Relaxed structures from a DFT study of these cases:
- an O vacancy with added N near the interface of amorphous HfO2 on amorphous SiO2 (model 2)
- an O vacancy near the interface of amorphous HfO2 on amorphous SiO2 (model 2)

They can include metastable forms and reference structures, such as a clean host or a free molecule. Learned potentials proposed many of the starting structures, and made any amorphous part.

A periodic cell (Hf40NO149Si35, charge +1), relaxed in r2SCAN:
225
Lattice="11 0 0 0 11 0 0 0 24.807" pbc="T T T"
O 3.127 1.681 0.031
Hf 7.72 1.775 0.302
O 7.244 8.064 0.484
O 4.962 9.412 0.451
O 2.427 9.899 0.462
Hf 1.406 0.74 0.679
O 0.763 7.66 0.695
O 8.723 3.339 1.04
Hf 6.671 4.522 1.098
O 5.355 6.175 1.177
Hf 8.641 9.284 1.276
O 4.576 3.838 1.453
Hf 10.545 4.198 1.472
Hf 4.529 1.857 1.636
Hf 3.397 5.544 1.633
O 8.257 0.23 1.71
O 0.299 2.217 1.655
Hf 5.412 8.057 1.833
O 6.546 2.232 2.03
O 3.383 7.757 1.961
Hf 1.555 8.704 2.139
O 1.574 4.494 2.159
O 0.652 10.668 2.24
O 9.921 8.527 2.488
O 2.755 1.253 2.606
O 7.411 5.223 2.72
O 6.841 9.244 2.849
O 5.116 0.307 2.92
O 10.269 5.506 2.976
Hf 7.084 0.402 3.342
Hf 0.686 1.389 3.549
O 1.177 7.273 3.616
O 3.28 5.665 3.675
O 5.438 7.208 3.914
Hf 1.274 5.182 4.011
Hf 10.125 7.312 4.017
O 2.29 9.676 4.144
Hf 3.63 0.214 4.331
O 10.984 3.196 4.362
Hf 7.217 5.536 4.596
O 7.592 1.789 4.716
O 8.264 7.313 4.817
O 10.255 0.759 4.857
O 7.924 10.168 4.912
O 5.527 4.446 5.031
Hf 6.501 8.625 4.987
O 2.018 1.385 5.057
O 4.511 1.924 5.069
O 10.721 8.889 5.272
O 4.975 9.976 5.261
Hf 4.28 6.043 5.401
O 8.106 4.071 5.514
O 10.957 5.961 5.475
Hf 9.478 2.593 5.687
O 2.412 4.55 5.656
Hf 1.668 8.961 5.914
Hf 6.221 2.708 5.965
Hf 2.959 2.77 6.234
O 6.273 6.706 6.151
O 3.066 7.503 6.195
Hf 9.483 10.347 6.154
O 2.841 10.428 6.801
O 6.038 0.908 7.033
O 6.448 8.986 7.021
O 8.92 1.058 7.196
O 4.608 3.155 7.278
O 10.1 3.727 7.265
Hf 0.123 5.531 7.365
O 0.368 10.15 7.446
Hf 4.874 10.218 7.491
O 4.41 5.693 7.632
O 9.037 8.884 7.596
O 1.003 7.501 7.731
O 1.887 2.194 7.795
Hf 7.507 7.392 7.754
O 7.284 3.217 7.879
O 9.327 6.298 7.967
O 1.887 4.997 8.24
Hf 2.995 6.844 8.315
Hf 1.766 0.234 8.577
Hf 7.255 1.189 8.652
O 3.964 8.64 8.726
O 6.986 5.573 8.822
Hf 10.637 8.661 8.806
Hf 5.343 4.159 8.859
Hf 8.739 4.449 8.913
O 3.671 0.524 9.028
O 6.093 10.563 9.105
Hf 1.495 3.418 9.512
O 10.759 4.705 9.462
O 7.163 8.091 9.522
O 0.504 1.516 9.722
O 5.896 2.346 9.726
O 1.649 9.555 9.92
O 3.52 3.47 9.976
O 8.1 0.286 10.279
O 10.206 9.972 10.289
O 9.031 2.864 10.359
O 2.925 6.783 10.372
O 10.803 7.429 10.425
O 5.167 5.353 10.507
Hf 4.418 1.384 10.783
O 8.683 5.507 10.776
Hf 3.475 8.75 10.771
Hf 6.557 9.612 10.804
Hf 9.933 0.949 10.908
Hf 6.811 6.497 10.95
O 1.498 4.523 11.248
O 5.317 8.008 11.24
O 4.591 10.364 11.198
Hf 10.656 5.521 11.355
N 9.873 3.228 11.575
Hf 3.455 5.048 11.616
O 2.659 1.645 11.746
O 7.915 8.094 11.824
Hf 0.232 8.998 11.82
O 5.911 1.255 12.153
O 0.418 0.3 12.263
O 2.181 9.025 12.592
O 8.585 1.287 12.73
O 4.692 3.955 12.782
O 6.486 5.915 12.82
O 0.322 7.085 12.785
Si 1.67 1.151 12.916
Si 8.83 2.918 12.939
O 7.365 3.514 12.942
O 7.186 10.124 12.886
Si 7.053 0.752 13.097
O 9.768 9.378 13.104
O 2.744 6.033 13.241
Si 8.263 8.856 13.186
Si 6.098 4.471 13.391
O 0.342 4.896 13.656
O 1.128 2.396 13.794
Si 1.285 6.258 13.835
O 2.458 0.202 13.97
Si 2.373 9.61 14.137
O 9.654 3.131 14.308
Si 0.221 3.503 14.504
O 7.879 8.108 14.538
O 6.859 1.071 14.644
O 3.715 8.954 14.7
O 6.111 4.432 15.009
O 1.115 9.276 15.121
O 1.269 6.758 15.378
O 8.349 5.746 15.677
O 5.917 9.877 15.77
Si 6.049 0.468 15.896
Si 8.472 7.369 15.853
O 4.558 1.102 15.985
O 0.651 3.835 16.01
O 9.985 7.867 15.987
Si 4.615 8.949 16.033
Si 0.574 8.063 16.084
Si 7.157 4.744 16.193
O 5.115 7.457 16.331
O 7.698 3.361 16.829
O 2.595 2.465 17.001
O 6.869 0.887 17.218
O 7.593 7.77 17.157
Si 4.038 1.856 17.333
O 3.77 9.499 17.29
Si 1.311 3.345 17.406
O 6.382 5.467 17.415
Si 6.164 7.05 17.502
O 0.887 8.291 17.656
Si 6.801 2.41 17.787
O 5.232 2.876 17.758
O 0.116 2.574 18.202
O 1.868 4.497 18.419
O 3.885 0.811 18.554
Si 3.577 10.245 18.717
O 5.565 7.448 18.912
Si 0.799 9.074 19.096
O 2.068 10.047 19.189
O 10.522 10.067 19.235
O 7.379 2.377 19.268
O 9.574 4.327 19.539
Si 10.555 3.022 19.665
O 4.554 9.659 19.85
Si 2.034 4.396 20.047
O 8.133 10.92 20.145
Si 5.2 8.248 20.251
Si 8.114 1.508 20.402
O 9.699 1.885 20.404
O 0.785 8.096 20.385
Si 9.451 10.018 20.45
O 3.486 3.852 20.508
O 7.827 6.22 20.508
O 9.026 8.476 20.487
O 0.866 3.378 20.557
O 1.825 5.822 20.724
Si 9.043 5.187 20.812
O 6.532 8.52 21.1
O 4.239 7.329 21.156
Si 7.887 7.67 21.248
O 10.275 6.07 21.308
Si 0.703 6.797 21.344
O 5.926 4.125 21.609
O 7.339 1.901 21.763
Si 4.343 3.955 21.877
O 10.042 10.405 21.904
O 8.53 4.206 21.996
Si 7.172 3.41 22.356
O 4.19 2.488 22.616
O 3.892 5.286 22.71
Si 4.293 6.884 22.715
O 8.224 7.538 22.832
O 0.966 7.062 22.911
O 3.88 10.757 23.215
O 5.778 6.946 23.33
O 3.483 8.082 23.496
Si 9.991 10.838 23.454
Si 4.231 1.276 23.669
O 8.838 0.927 23.778
O 0.405 0.506 23.861
O 6.881 3.274 23.95
Si 7.237 7.024 24.004
Si 3.691 9.491 24.281
Si 0.995 6.467 24.431
O 9.655 9.608 24.47
O 7.684 5.642 24.638
O 5.532 1.223 24.683
O 10.908 5.273 24.703
O 2.451 5.843 24.769

A periodic cell (Hf40NO149Si35, charge +2, net moment 1 μB), relaxed in r2SCAN:
225
Lattice="11 0 0 0 11 0 0 0 24.807" pbc="T T T"
O 3.14 1.663 0.013
O 2.515 5.792 0.037
Hf 7.72 1.762 0.277
O 7.25 8.062 0.494
O 4.952 9.385 0.455
O 2.429 9.862 0.451
Hf 1.417 0.714 0.618
O 0.804 7.605 0.677
O 8.729 3.308 1.026
Hf 6.658 4.51 1.068
O 5.358 6.16 1.243
Hf 8.681 9.281 1.223
O 4.569 3.823 1.496
Hf 10.548 4.157 1.463
Hf 4.522 1.842 1.625
O 0.325 2.191 1.58
O 8.258 0.202 1.678
Hf 3.39 5.521 1.745
Hf 5.409 8.06 1.84
O 6.545 2.179 2.018
O 3.386 7.707 2.036
Hf 1.539 8.68 2.12
O 1.571 4.475 2.205
O 0.66 10.655 2.194
O 10.011 8.566 2.42
O 2.747 1.24 2.605
O 7.427 5.142 2.694
O 5.091 0.293 2.918
O 10.26 5.524 2.939
O 6.817 9.243 2.857
Hf 7.063 0.374 3.297
Hf 0.684 1.353 3.473
O 1.193 7.252 3.63
O 3.236 5.49 3.893
Hf 1.166 5.156 4.04
O 5.405 7.228 3.985
Hf 10.117 7.339 3.954
O 2.293 9.66 4.132
O 10.87 3.143 4.208
Hf 3.616 0.206 4.331
Hf 7.293 5.488 4.559
O 8.231 7.334 4.632
O 7.55 1.769 4.69
O 10.236 0.692 4.775
O 7.92 10.157 4.914
O 5.567 4.456 5.02
Hf 6.541 8.623 5.016
O 1.954 1.36 5.052
O 4.422 1.944 5.062
O 10.731 8.873 5.248
O 4.995 9.995 5.268
O 10.821 6.018 5.448
Hf 4.403 6.108 5.423
O 8.181 4.052 5.466
Hf 9.44 2.506 5.57
Hf 6.15 2.669 5.931
O 1.832 4.42 5.868
Hf 1.682 8.913 5.88
Hf 9.496 10.322 6.112
Hf 2.841 2.76 6.232
O 6.436 6.615 6.18
O 3.085 7.468 6.22
O 2.827 10.369 6.82
O 6.011 0.911 7.047
O 6.399 8.88 7.048
O 8.91 1.01 7.121
O 4.514 3.215 7.243
O 10.131 3.646 7.178
Hf 0.226 5.412 7.248
O 8.989 8.802 7.532
O 0.362 10.058 7.463
Hf 4.894 10.208 7.482
O 7.172 3.224 7.727
O 4.485 5.737 7.654
O 1.023 7.423 7.712
O 1.904 2.118 7.827
Hf 7.552 7.281 7.794
O 9.42 6.226 7.971
Hf 3.017 6.833 8.348
O 1.91 4.983 8.377
Hf 1.771 0.151 8.603
Hf 7.312 1.193 8.675
Hf 8.819 4.162 8.712
Hf 10.589 8.532 8.696
Hf 5.359 4.109 8.837
O 3.955 8.613 8.791
O 3.677 0.467 9.04
O 7.166 5.425 9.043
O 6.132 10.527 9.071
Hf 1.537 3.337 9.532
O 10.705 4.532 9.582
O 7.144 7.983 9.552
O 0.52 1.481 9.742
O 5.906 2.315 9.697
O 8.872 2.405 9.697
O 3.556 3.402 10.005
O 1.687 9.547 10.015
O 10.23 9.956 10.142
O 8.027 0.104 10.366
O 2.86 6.772 10.426
O 10.791 7.423 10.416
O 5.122 5.323 10.489
Hf 9.849 0.857 10.767
Hf 4.429 1.348 10.767
Hf 3.495 8.726 10.831
Hf 6.579 9.571 10.765
Hf 6.714 6.455 11.028
O 4.664 10.329 11.21
O 1.519 4.407 11.314
N 8.756 5.166 11.332
O 5.306 7.93 11.29
Hf 10.895 5.635 11.38
Hf 3.458 5.021 11.637
O 2.659 1.577 11.712
Hf 0.305 9.062 11.745
O 7.909 8.017 11.864
O 9.366 4.152 12.07
O 0.356 0.344 12.195
O 5.903 1.329 12.169
O 8.596 1.572 12.601
O 2.203 9.11 12.634
O 0.442 7.168 12.784
O 7.285 10.189 12.799
Si 1.62 1.165 12.869
O 4.574 3.95 12.904
O 6.347 5.898 12.892
Si 7.102 0.813 13.029
O 9.803 9.407 12.989
Si 8.658 3.107 13.228
O 2.803 6.083 13.233
Si 8.306 8.887 13.151
O 7.169 3.517 13.397
O 1.054 2.477 13.633
Si 5.893 4.541 13.61
O 0.407 4.991 13.701
Si 1.373 6.335 13.879
O 2.348 0.278 14.011
Si 2.348 9.682 14.194
O 9.692 3.186 14.43
Si 0.277 3.57 14.5
O 6.991 1.024 14.607
O 7.943 8.231 14.551
O 3.702 9.049 14.761
O 5.831 4.666 15.214
O 1.091 9.322 15.168
O 1.377 6.826 15.413
O 8.22 5.819 15.634
O 5.944 9.909 15.779
Si 6.122 0.496 15.866
O 4.635 1.151 15.946
Si 8.478 7.424 15.852
O 0.773 3.853 15.981
O 10.03 7.786 15.979
Si 0.6 8.085 16.127
Si 4.638 8.997 16.074
Si 7.045 4.864 16.273
O 5.165 7.508 16.362
O 7.633 3.445 16.763
O 2.61 2.402 16.992
O 6.931 0.948 17.183
O 7.643 7.864 17.168
Si 4.081 1.858 17.315
Si 1.367 3.338 17.399
O 3.816 9.513 17.357
O 6.44 5.58 17.582
Si 6.215 7.168 17.562
O 0.898 8.3 17.696
Si 6.811 2.463 17.763
O 5.239 2.91 17.752
O 0.119 2.634 18.17
O 1.952 4.486 18.388
O 3.965 0.826 18.549
Si 3.589 10.283 18.767
O 5.626 7.644 18.942
Si 0.811 9.112 19.124
O 7.413 2.445 19.234
O 2.057 10.12 19.177
O 10.513 10.079 19.211
O 9.579 4.378 19.535
Si 10.563 3.073 19.64
Si 2.066 4.416 20.02
O 4.494 9.718 19.971
O 8.128 10.968 20.089
Si 5.205 8.327 20.324
Si 8.132 1.553 20.364
O 9.718 1.923 20.37
O 0.812 8.158 20.436
Si 9.428 10.045 20.409
O 0.879 3.42 20.526
O 3.501 3.856 20.505
O 7.818 6.258 20.531
O 8.992 8.509 20.467
O 1.84 5.862 20.644
Si 9.05 5.234 20.814
O 4.279 7.312 21.162
O 6.527 8.582 21.197
O 10.288 6.123 21.297
Si 0.736 6.81 21.336
Si 7.88 7.709 21.273
O 5.933 4.142 21.612
O 7.365 1.933 21.733
Si 4.352 3.949 21.875
O 10.023 10.433 21.859
O 8.543 4.245 21.996
Si 7.19 3.434 22.342
O 4.206 2.471 22.599
O 3.88 5.271 22.711
Si 4.308 6.857 22.719
O 1.05 6.973 22.91
O 8.238 7.55 22.851
O 3.888 10.736 23.209
O 5.785 6.909 23.359
Si 10.001 10.846 23.408
O 3.493 8.055 23.495
Si 4.246 1.259 23.649
O 0.428 0.492 23.797
O 8.853 0.928 23.761
O 6.887 3.277 23.937
Si 7.25 7.02 24.012
Si 3.693 9.467 24.266
Si 1.062 6.396 24.435
O 9.681 9.605 24.422
O 5.541 1.211 24.668
O 10.969 5.206 24.696
O 7.703 5.644 24.654

A periodic cell (Hf40NO149Si35, charge +2, net moment 1 μB), relaxed in r2SCAN:
225
Lattice="11 0 0 0 11 0 0 0 24.807" pbc="T T T"
O 3.123 1.697 0.024
O 2.509 5.797 0.038
Hf 7.707 1.777 0.277
O 2.385 9.888 0.447
O 7.242 8.105 0.476
O 4.906 9.415 0.457
Hf 1.399 0.757 0.649
O 0.799 7.603 0.696
O 8.714 3.333 1.021
Hf 6.638 4.537 1.066
O 5.338 6.192 1.25
Hf 8.661 9.307 1.26
O 4.553 3.853 1.511
Hf 10.521 4.196 1.478
Hf 4.506 1.874 1.631
O 0.3 2.234 1.615
O 8.258 0.239 1.704
Hf 3.367 5.552 1.757
Hf 5.38 8.094 1.837
O 6.535 2.206 2.018
O 3.351 7.733 2.044
Hf 1.496 8.711 2.129
O 1.538 4.525 2.224
O 0.631 10.698 2.218
O 10.014 8.585 2.432
O 2.725 1.282 2.613
O 7.393 5.138 2.715
O 6.784 9.296 2.865
O 5.076 0.349 2.951
O 10.24 5.578 2.95
Hf 7.052 0.434 3.311
Hf 0.636 1.395 3.505
O 1.167 7.323 3.707
O 3.192 5.521 3.91
O 5.367 7.286 3.963
Hf 10.073 7.38 3.991
Hf 1.121 5.205 4.057
O 2.253 9.725 4.135
O 10.809 3.191 4.228
Hf 3.583 0.265 4.339
Hf 7.237 5.554 4.563
O 8.173 7.392 4.592
O 7.508 1.827 4.722
O 10.195 0.754 4.826
O 7.871 10.217 4.946
Hf 6.48 8.695 5.028
O 1.926 1.414 5.067
O 4.392 1.99 5.105
O 5.52 4.518 5.059
O 10.661 8.938 5.254
O 4.911 10.027 5.307
Hf 4.363 6.179 5.414
O 8.093 4.112 5.505
O 10.761 6.049 5.486
Hf 9.383 2.582 5.607
Hf 1.618 8.928 5.84
O 1.745 4.425 5.88
Hf 6.113 2.737 5.963
O 6.37 6.756 6.158
O 3.018 7.5 6.202
Hf 9.45 10.385 6.161
Hf 2.794 2.793 6.284
O 2.732 10.356 6.86
O 5.98 0.945 7.076
O 6.345 9.003 7.094
O 8.87 1.086 7.186
O 10.016 3.717 7.224
O 4.485 3.24 7.273
Hf 0.222 5.379 7.271
O 8.93 8.832 7.5
O 0.263 10.036 7.513
Hf 4.793 10.247 7.541
O 4.438 5.772 7.609
O 0.972 7.399 7.732
O 1.823 2.115 7.847
O 7.179 3.282 7.818
Hf 7.443 7.423 7.832
O 9.395 6.324 8.081
Hf 2.973 6.861 8.322
O 1.924 4.949 8.359
Hf 1.669 0.104 8.626
Hf 7.231 1.234 8.666
Hf 10.486 8.432 8.699
Hf 8.728 4.393 8.79
O 3.949 8.622 8.788
Hf 5.303 4.189 8.851
O 7.026 5.6 8.916
O 3.588 0.529 8.988
O 5.938 10.697 9.222
O 10.73 4.512 9.513
Hf 1.54 3.328 9.561
O 7.148 8.168 9.595
O 0.389 1.473 9.726
O 5.868 2.398 9.716
O 3.548 3.46 9.983
O 1.691 9.52 10.015
O 8.122 0.086 10.119
O 8.753 2.692 10.175
O 10.215 9.796 10.226
O 2.844 6.742 10.354
O 10.726 7.325 10.438
O 5.131 5.391 10.518
Hf 4.405 1.314 10.671
Hf 9.897 0.708 10.817
Hf 3.46 8.658 10.865
Hf 6.497 9.748 10.912
O 8.595 5.018 10.96
Hf 6.757 6.558 11.006
O 1.481 4.461 11.327
Hf 10.757 5.508 11.335
O 5.338 8.028 11.325
O 4.432 10.338 11.253
O 2.574 1.646 11.575
Hf 3.458 5.06 11.636
Si 8.462 3.344 11.713
O 6.118 0.917 11.841
Hf 0.299 8.871 11.763
O 7.927 8.039 11.912
O 0.416 0.175 12.169
O 8.7 1.609 12.382
O 7.031 3.404 12.426
O 2.154 8.943 12.646
N 9.833 3.955 12.704
Si 1.662 1.065 12.784
O 6.447 5.886 12.841
O 0.446 6.845 12.817
Si 7.29 0.903 12.919
O 4.561 3.953 12.877
O 7.56 10.251 12.855
O 3.026 6.359 13.105
O 9.943 9.195 13.121
Si 8.39 8.845 13.215
Si 6.052 4.405 13.308
O 1.042 2.212 13.732
O 2.57 0.194 13.794
Si 1.623 6.319 13.877
O 9.913 3.548 13.97
O 1.286 4.751 14.03
Si 2.416 9.637 14.138
O 6.901 1.248 14.421
Si 0.527 3.473 14.547
O 7.974 8.191 14.603
O 3.78 8.997 14.649
O 6.389 4.206 14.866
O 1.189 9.44 15.194
O 1.529 6.959 15.359
O 8.461 5.77 15.6
O 5.992 10.013 15.573
Si 6.148 0.606 15.708
O 4.659 1.223 15.901
Si 8.6 7.381 15.865
Si 4.736 9.055 15.941
O 10.131 7.837 15.97
O 0.506 3.461 16.133
Si 7.297 4.731 16.095
Si 0.701 8.159 16.104
O 5.274 7.583 16.242
O 7.878 3.438 16.863
O 7.027 0.966 17.011
O 2.693 2.451 17.036
O 6.377 5.476 17.191
O 7.722 7.725 17.188
O 3.885 9.577 17.206
Si 4.174 1.887 17.312
Si 6.244 7.053 17.424
Si 1.327 3.162 17.507
Si 6.957 2.425 17.731
O 5.384 2.89 17.734
O 0.974 8.331 17.687
O 0.235 2.353 18.399
O 1.819 4.403 18.445
O 4.057 0.819 18.518
Si 3.694 10.262 18.664
O 5.604 7.352 18.848
Si 0.906 9.11 19.131
O 7.524 2.292 19.209
O 2.187 10.078 19.165
O 10.619 10.089 19.277
O 9.681 4.24 19.593
Si 10.641 2.926 19.804
O 4.668 9.617 19.763
Si 2.06 4.37 20.067
Si 5.266 8.19 20.178
O 8.189 10.883 20.176
Si 8.162 1.471 20.43
O 0.887 8.131 20.427
O 3.536 3.861 20.488
O 7.914 6.172 20.475
O 9.105 8.44 20.463
Si 9.516 9.986 20.459
O 9.744 1.843 20.572
O 0.938 3.357 20.685
O 1.869 5.828 20.671
Si 9.126 5.149 20.821
O 6.598 8.454 21.024
O 4.281 7.333 21.122
Si 7.958 7.627 21.209
O 10.337 6.074 21.305
Si 0.77 6.794 21.34
O 5.952 4.165 21.611
O 7.313 1.916 21.732
Si 4.368 3.979 21.869
O 10.086 10.343 21.927
O 8.569 4.2 22.017
Si 7.19 3.423 22.341
O 4.207 2.514 22.617
O 3.899 5.31 22.696
Si 4.307 6.906 22.685
O 8.241 7.526 22.811
O 1.053 6.987 22.918
O 3.856 10.775 23.212
O 5.774 6.986 23.343
Si 9.994 10.838 23.447
O 3.472 8.093 23.462
Si 4.228 1.293 23.657
O 0.385 0.555 23.844
O 8.799 0.888 23.753
O 6.88 3.287 23.938
Si 7.242 7.059 23.992
Si 3.653 9.497 24.257
Si 1.057 6.404 24.44
O 9.697 9.612 24.484
O 5.522 1.234 24.68
O 10.956 5.221 24.7
O 7.666 5.679 24.652

A periodic cell (Hf40NO149Si35, charge +5), relaxed in r2SCAN:
225
Lattice="11 0 0 0 11 0 0 0 24.807" pbc="T T T"
O 2.698 5.813 0.031
O 7.912 5.804 0.125
Hf 7.8 1.773 0.183
O 2.425 9.948 0.354
O 7.377 8.291 0.527
O 4.953 9.552 0.529
Hf 1.508 0.892 0.582
O 0.941 7.526 0.698
Hf 8.967 9.547 0.767
O 8.919 3.259 0.887
Hf 6.778 4.538 1.137
Hf 10.601 4.299 1.363
O 5.521 6.22 1.449
Hf 4.651 1.927 1.513
O 4.646 3.888 1.515
O 0.435 2.362 1.591
O 8.31 0.232 1.748
O 6.695 2.301 1.833
Hf 3.491 5.601 1.77
Hf 5.453 8.196 1.856
O 3.438 7.794 2.028
Hf 1.581 8.803 1.974
O 0.648 10.803 2.111
O 1.594 4.647 2.191
O 10.02 8.755 2.233
O 2.834 1.282 2.46
O 10.309 5.765 2.812
O 7.561 4.844 2.887
O 5.236 0.72 3.103
O 6.463 9.485 3.093
Hf 7.195 0.483 3.364
Hf 0.509 1.431 3.413
O 1.185 7.527 3.724
Hf 10.018 7.57 3.788
O 3.198 5.604 3.932
Hf 1.114 5.368 3.966
O 2.326 9.781 3.955
O 5.418 7.246 4.051
Hf 3.55 0.376 4.179
O 10.761 3.286 4.194
O 8.123 7.528 4.427
Hf 7.244 5.693 4.555
O 10 0.87 4.714
O 7.462 2.136 4.714
O 1.791 1.365 4.959
O 4.119 2.13 5.057
O 5.576 4.586 5.117
Hf 6.382 8.812 5.064
O 7.787 10.34 5.069
O 10.638 9.111 5.225
O 10.726 6.254 5.329
O 4.735 10.092 5.361
Hf 9.321 2.687 5.519
Hf 4.35 6.191 5.455
Hf 1.631 8.858 5.534
O 8.292 4.535 5.834
O 1.656 4.56 5.846
Hf 5.823 2.704 5.88
Hf 2.54 2.818 6.221
O 2.937 7.464 6.207
Hf 9.449 10.5 6.232
O 6.419 6.835 6.253
O 2.51 10.245 6.929
O 5.833 0.988 7.018
O 8.788 1.309 7.104
Hf 0.207 5.587 7.075
O 6.168 9.104 7.173
O 4.194 3.277 7.259
O 10.179 3.833 7.323
O 8.805 8.953 7.509
Hf 4.609 10.339 7.525
O 6.797 3.393 7.636
O 4.281 5.803 7.66
O 0.888 7.51 7.749
O 1.632 2.065 7.797
O 10.952 10.203 7.756
Hf 8.405 4.656 7.907
O 9.347 6.483 7.901
Hf 7.308 7.654 7.911
Hf 2.854 6.943 8.382
O 1.607 5.003 8.466
Hf 1.579 0.062 8.632
Hf 7.13 1.368 8.6
Hf 5.154 4.235 8.802
Hf 10.369 8.439 8.764
O 3.905 8.626 8.835
O 6.889 5.738 8.892
O 3.5 0.591 9.019
O 5.9 10.814 9.169
Hf 1.478 3.285 9.493
O 8.52 3.121 9.568
O 5.787 2.463 9.73
O 0.312 1.517 9.844
O 7.299 8.267 9.803
O 3.39 3.425 9.985
O 8.152 0.406 10.062
O 1.631 9.481 10.052
O 9.075 5.044 10.182
O 2.854 6.712 10.442
O 10.093 9.72 10.375
N 8.374 3.957 10.518
O 5.027 5.352 10.522
O 10.774 7.225 10.48
Hf 4.383 1.327 10.727
Hf 6.374 9.827 10.81
Hf 9.935 0.6 10.938
Hf 3.406 8.64 10.914
Hf 6.654 6.549 11.041
O 1.162 4.514 11.126
O 4.385 10.337 11.19
O 5.368 8.041 11.403
Hf 3.375 4.886 11.624
O 2.65 1.598 11.727
Hf 10.582 5.557 11.72
Hf 0.329 8.825 11.834
O 6.171 0.777 11.915
O 9.649 3.58 12.037
O 8.38 7.279 12.074
O 0.494 0.097 12.237
O 7.509 9.818 12.634
O 8.741 1.199 12.69
O 4.651 3.726 12.699
O 6.499 5.576 12.72
O 2.244 8.885 12.684
Si 1.686 1.029 12.907
O 0.441 6.985 12.915
Si 7.265 0.444 13.033
O 9.907 9.179 13.121
Si 8.802 2.818 13.206
O 7.252 3.145 13.221
Si 8.47 8.479 13.158
O 2.746 5.778 13.288
Si 6.019 4.226 13.449
O 1.04 2.297 13.672
O 0.309 4.82 13.777
O 2.49 0.118 13.969
Si 1.358 6.111 14.005
Si 2.426 9.53 14.235
O 6.969 0.68 14.553
O 9.664 2.938 14.552
Si 0.237 3.359 14.574
O 7.936 8.079 14.598
O 3.791 8.899 14.763
O 5.968 4.401 15.048
O 1.157 9.181 15.181
O 1.413 6.678 15.493
O 8.272 5.658 15.607
Si 6.168 0.316 15.929
O 4.705 1.021 15.948
Si 8.507 7.256 15.888
O 5.985 9.731 15.934
O 0.861 3.714 15.981
O 10.063 7.65 15.971
Si 4.659 8.831 16.134
Si 7.093 4.678 16.204
Si 0.625 7.971 16.165
O 5.162 7.338 16.407
O 7.709 3.3 16.77
O 2.674 2.263 17.04
O 7.022 0.84 17.185
O 7.673 7.654 17.209
Si 4.158 1.732 17.326
Si 1.462 3.248 17.42
O 3.769 9.355 17.359
O 6.414 5.379 17.486
Si 6.231 6.967 17.581
O 5.308 2.794 17.744
O 0.913 8.237 17.719
Si 6.879 2.35 17.793
O 0.19 2.619 18.206
O 2.07 4.437 18.341
O 4.114 0.676 18.541
Si 3.625 10.167 18.759
O 5.692 7.427 18.992
Si 0.85 9.113 19.108
O 2.077 10.142 19.14
O 10.531 10.056 19.16
O 7.424 2.378 19.297
O 9.685 4.416 19.582
Si 10.665 3.104 19.669
O 4.5 9.538 19.949
Si 2.182 4.44 19.974
O 8.206 10.988 20.202
Si 5.288 8.202 20.333
Si 8.227 1.578 20.437
O 9.8 1.969 20.397
Si 9.54 10.096 20.429
O 0.999 3.459 20.526
O 3.629 3.92 20.466
O 1.951 5.91 20.546
O 0.898 8.209 20.451
O 7.965 6.311 20.59
O 9.139 8.575 20.665
Si 9.196 5.288 20.862
O 6.601 8.558 21.194
Si 0.885 6.84 21.31
O 4.42 7.221 21.264
O 10.439 6.152 21.369
Si 7.979 7.746 21.35
O 6.069 4.163 21.574
Si 4.481 3.965 21.826
O 10.264 10.618 21.788
O 7.586 1.985 21.892
O 8.672 4.335 22.074
Si 7.313 3.53 22.373
O 4.348 2.456 22.484
O 4.025 5.218 22.772
Si 4.442 6.811 22.819
O 1.29 6.998 22.874
O 8.302 7.605 22.95
O 3.979 10.748 23.153
Si 10.256 10.802 23.36
Si 4.359 1.275 23.55
O 5.895 6.835 23.553
O 3.661 8.062 23.573
O 0.384 0.859 23.818
O 8.8 0.266 24.045
O 6.985 3.416 23.979
Si 7.368 7.09 24.155
O 10.392 9.438 24.246
Si 3.759 9.526 24.243
Si 1.245 6.392 24.373
O 5.661 1.248 24.569
O 0.145 5.198 24.565
O 3.263 1.719 24.724
